Within transition-state theory on r2SCAN+rVV10, the reaction O-H* + Ir(MeCp)(chd) → O-Ir(chd)* + MeCpH (Ir(MeCp)(chd) = (1,3-cyclohexadiene)(methylcyclopentadienyl)iridium) on SiOCH, modeled as methylated amorphous SiO2 with 2.8 Si-CH3 and 1.4 OH per nm² (surface cell area 1.45 nm², p = 10 Pa) (remark: not checked against measurements; one patch of a glass that a learned potential made; the slab may have a lower form) is found to have an Arrhenius desorption energy E_des of the gaseous product, T = 250 °C of 1.25 eV, a log10(ν_des / s⁻¹) of the gaseous product at 250 °C of 18.3 and a log10(k_des/s⁻¹) of the gaseous product at 250 °C of 6.3.